| Formula | Symmetry | System | Functional | Remark | Result |
|---|---|---|---|---|---|
| R3m InGaZnO<sub>4</sub> with 11.1% of the Ga atoms replaced by B (1.4×10²¹ cm⁻³) | - | crystal with Ga and Zn in separate layers, periodic array of neutral dopants, at the undoped r2SCAN lattice, site symmetry m, no spin-orbit coupling | TASK on r2SCAN geometries | not checked against measurements; another form is close in energy, and other methods may prefer it | shift of the conduction band edge on doping (aligned at the host's cores) -0.048 eV; spectral weight kept by the conduction band edge 92 %; share of the conduction band edge on B 1.0 % |
| ferroelectric t-PbZr<sub>0.5</sub>Ti<sub>0.5</sub>O<sub>3</sub>(001) (P4mm) between (001)-oriented platinum plates with no voltage across them | - | 16 cation planes thick, ending in (Zr,Ti)O2 below and PbO above, ordered alloy, fcc Pt strained to fit the film, abrupt single-domain model, polarized toward the top interface, planes counted from the interface that the polarization points away from | r2SCAN+rVV10 | not checked against measurements | out-of-plane polar cation-anion offset in cation plane 13 0.35 Å; out-of-plane polar cation-anion offset in cation plane 14 0.46 Å; out-of-plane polar cation-anion offset in cation plane 15 0.36 Å; out-of-plane polar cation-anion offset in cation plane 16 0.53 Å |
| CaF<sub>2</sub> (111) surface | - | reaction Ca* + F* + Zn(C2H5)2(g) → Ca(C2H5)* + ZnF(C2H5)(g) at a top Ca atom (originally bonded to 7 F), 1.52 nm² cell | ωB97M-V//r2SCAN+rVV10 | not checked against measurements | reaction energy of the ligand's uptake 2.03 eV |
| α-Al<sub>2</sub>O<sub>3</sub> | R-3c, rhombohedral | vacancy-Ge pair (V<sub>O</sub>–Ge<sub>Al</sub>), net spin 0 μB at charge +1 and 1 μB at charge 0 | HSE | such values missed their lab check | emission width at 0 K (electron capture at charge +1) 0.75 eV; emission width at 0 K (hole capture at charge 0) 0.72 eV |
| neutral complex [TaO(C<sub>5</sub>H<sub>7</sub>O<sub>2</sub>)<sub>2</sub>(OH)] in water | - | distorted octahedral, singlet, ligand bound by 4 carbonyl O; ligand, in any protonation state: acetylacetonate | B3LYP-D4/C-PCM with no outer waters | - | shortest bond length from Ta to the ligand's carbonyl O 2.034 Å; longest bond length from Ta to the ligand's carbonyl O 2.248 Å; bond length from Ta to oxo 1.775 Å; bond length from Ta to hydroxide 1.951 Å |
| InGaZnO<sub>4</sub> (amorphous, 6.9 surface OH per nm²) | - | surface O atom (bonded to Ga, and to W of the adsorbate; 0.2 Å below the adsorbate-free surface's top heavy atom; one of 2 alike) beside the adsorbed product of the step O-H* + O-WF5* → (O)2WF4* + HF (earlier: WF6 binds at O-H and loses F as HF), coverage 0.86 per nm² | r2SCAN+rVV10 | one small patch, and a learned potential made the glass; the surface is metastable, as it has a lower form; the product may have lower forms | bond length O-Ga 1.83 Å; bond length O-W (to the adsorbate) 1.82 Å |
| TaC(100)-supported Sn_4 cluster (bare support) | - | lowest form found, unreacted with the surface | GGA-PBEsol | the same calculation in r2SCAN+rVV10 missed its lab check; the program warned about an electronic state | binding energy per atom against free atoms (positive if bound) 3.86 eV |
| TiO<sub>2</sub>(101) (anatase), bare | - | reaction SiCl4 → SiCl3* + Cl* (dissociative adsorption), 1.16 nm² cell | r2SCAN+rVV10 | - | length of the new Si-O bond in the product 1.61 Å; length of the new Cl-Ti bond in the product 2.25 Å |